DFT results

According to HSE06 hybrid DFT, Ca2AlTaO6 [Fm-3m] has a theoretical band gap of 5.19 eV.
According to rev-vdW-DF2, elemental chlorine [Cmce] (at a pressure of 6 GPa) has a lowest optical phonon at the zone centre (negative if imaginary) of 64.96 cm⁻¹.
At the r2SCAN+rVV10 level, gamma-titanium monoaluminide [P4/mmm] (under uniaxial strain of +2.25% in the [110] direction) shows a density of states within about 0.2 eV of the Fermi level of 0.819 states/eV per atom, a mean Fermi velocity of 3.994 10⁵ m/s, an energy relative to the unstrained cell of 3.563 meV/atom and a uniaxial stress, positive in tension of 3.294 GPa.
According to DFT (PBEsol), CaCu2Sn2 [I4/mmm] has a lowest optical phonon at the zone centre (negative if imaginary) of -43.08 cm⁻¹.